With DFT-PBEsol, we obtain for Sn2Pb3Se5S (space group C2/m) (remark: doubtful: the cell and its end members may not have kept one structure) a formation energy referenced to the C2/m phases of Sn<sub>5</sub>Se<sub>5</sub>S and Pb<sub>5</sub>Se<sub>5</sub>S of -24.02 meV per atom.